Si–O bond cleavage by aqueous F⁻ in the low-k organosilicate cluster model Si(CH3)(OH)2-OSiH3, no further explicit solvent waters, etchant at 1 M, associative pathway; r2SCAN-D4/SMD//B3LYP-D4 (remark: this method missed its lab check; with so few waters the separated reactants lie too high, so the etchant seems too reactive); Gibbs energy of the reactant complex relative to the separated reactants (25 °C) -49.8 kJ/mol; Gibbs energy of the first transition state relative to the separated reactants (Si-F forms, 25 °C) -16.1 kJ/mol; Gibbs energy of the intermediate relative to the separated reactants (adduct, 25 °C) -39.2 kJ/mol; Gibbs energy of the second transition state relative to the separated reactants (Si-O breaks, 25 °C) -14.3 kJ/mol; Gibbs energy of the product complex relative to the separated reactants (25 °C) -43.2 kJ/mol
aqueous oxidation of the Si-H bond of SiH2(CH3)-H (a cluster model of hydrogen-rich SiC or SiCO) by H2O2, one-step oxidation, [etchant] = 1 M, 3 extra explicit H2O; ωB97M-V/C-PCM//B3LYP-D4 (remark: this method missed its lab check); Gibbs energy of the reactant complex relative to the separated reactants (25 °C) 33.3 kJ/mol; Gibbs energy of the transition state relative to the separated reactants (Si-O forms, H-O forms, Si-H breaks and O-O breaks, 25 °C) 146.5 kJ/mol; Gibbs energy of the product complex relative to the separated reactants (25 °C) -405.7 kJ/mol
aqueous oxidation of the Si-Si bond of SiF3-SiF3 (a cluster model of silicon) by peracetic acid, 3 extra explicit H2O, [etchant] = 1 M, multistep oxidation pathway; ωB97M-V/C-PCM//B3LYP-D4 (remark: this method missed its lab check); Gibbs energy of the reactant complex relative to the separated reactants (25 °C) 4.9 kJ/mol; Gibbs energy of the first transition state relative to the separated reactants (Si-O forms, 25 °C) 8.6 kJ/mol; Gibbs energy of the first intermediate relative to the separated reactants (with the bond whole, 25 °C) 1.7 kJ/mol; Gibbs energy of the second transition state relative to the separated reactants (Si-O forms, 25 °C) 10.0 kJ/mol; Gibbs energy of the second intermediate relative to the separated reactants (with the bond whole, 25 °C) 0.7 kJ/mol; Gibbs energy of the third intermediate relative to the separated reactants (with the bond whole, 25 °C) 16.2 kJ/mol
breaking of the silicon-silicon bond in SiF3-SiH2OH (a molecular model of silicon) by the OH⁻ ion in water, 3 additional explicit water molecules, 1 M etchant, associative mechanism; LC-ωPBE-D3(BJ)/SMD//B3LYP-D4 (remark: this method missed its lab check); Gibbs energy of the reactant complex relative to the separated reactants (25 °C) -21.4 kJ/mol; Gibbs energy of the first transition state relative to the separated reactants (Si-O forms and H transfer, 25 °C) -9.4 kJ/mol; Gibbs energy of the first intermediate relative to the separated reactants (adduct, 25 °C) -75.6 kJ/mol; Gibbs energy of the second transition state relative to the separated reactants (Si-O forms, Si-Si breaks and H transfer, 25 °C) 37.0 kJ/mol; Gibbs energy of the second intermediate relative to the separated reactants (with the bond broken and a new group on the center, 25 °C) -2.0 kJ/mol; Gibbs energy of the third transition state relative to the separated reactants (3 H transfers, 25 °C) 11.4 kJ/mol